Crystal, Space group, System, Theory, Remark, Result
interstitially incorporated Zn in amorphous ZrO2, -, "charge +2, mean over cells", r²SCAN, not checked against measurements; a learned potential made the glass, "migration energy barrier to a distance of 10 Å, referenced to the lowest site 2.94 eV"
α-alumina, -, "Sb_Al, charge +1, spin 1/2, about C3 symmetry, nucleus: O with 3 Al at 1.85 to 1.97 Å and 1 Sb at 2.04 Å, 2.04 Å from the atom with the most spin, mean of 3 alike", r2SCAN on HSE06 geometries, this charge is never the stable one, ¹⁷O CQ 2.60 MHz; Voronoi spin population of the atom 0.157 electrons
anatase cell of 8 TiO2 units with 1 Ca and 2 Ta occupying Ti positions, -, "lowest arrangement found, stress-free, space group P1, the ideal anatase cell's axes a ≤ b, single domain at 0 K and fixed strain", GGA-PBEsol, "the same calculation in r2SCAN+rVV10 missed its lab check; the field probably drives it into or near another form; the cell is polar, so this may be a frozen ferroelectric's response", ΔD/(ε0 ΔE) along b between E = ±1 MV/cm 93.4; induced polarization along b at 1 MV/cm (stiffer sense) 5.06 μC/cm2; b-axis energy storage density (ESD) at 1 MV/cm in the stiffer sense 2.59 J/cm³; induced polarization along b at 1 MV/cm for the field polarity with the larger response 11.31 μC/cm2; charged energy density for a b-axis field of 1 MV/cm with the dielectrically softer polarity 6.78 J/cm³
CuMg4Y, Cmmm, "r2SCAN structure, axes c < a < b", GGA-PBEsol, -, "specific Sharvin conductance, (111) plane 0.463 ×10¹⁵ S/m²"
a 6-atom Sb cluster on α-cristobalite SiO2(101) with 4.9 F per nm², -, lowest heaped or upright form, r2SCAN+rVV10, -, "shortest Sb-Sb distance in the cluster 2.85 Å; shortest distance to a surface F atom 3.38 Å; net atomic charge summed over the cluster, Bader method 0.09 e; Hirshfeld net spin population N↑ − N↓ of the cluster 0.0 Bohr magnetons; cluster–substrate binding energy excluding the relaxation of the detached cluster (positive = bound) 0.55 eV"
gas-phase DEA channel Fe(C4H6)(CO) + e⁻ → Fe(C4H6)⁻ + CO, -, ligand: butadiene, B2GP-PLYP-D3(BJ)//ωB97X-D3(BJ), not checked against measurements; a ground state's spin is unsure, 0 K thermochemical limit for the reaction 1.53 eV
reaction cyclo[CH(SiH)CHCHCHCH]* → (Cp)* + SiH* on Ni/Si-terminated NiSi(010) (axes b < a < c), -, -, rev-vdW-DF2, not checked against measurements, ΔEr (each adsorbed species calculated separately) -0.24 eV
"reaction SiI2(a) → SiI(a) + I(a) on δ-Ni2Si(100), Ni termination, b < a < c axis convention", -, -, harmonic transition-state theory on optB88-vdW//rev-vdW-DF2, the same calculation in rev-vdW-DF2 missed its lab check on barriers; the saddle has no imaginary mode on a rigid slab, log10 of the reactive sticking coefficient at 300 °C 0.0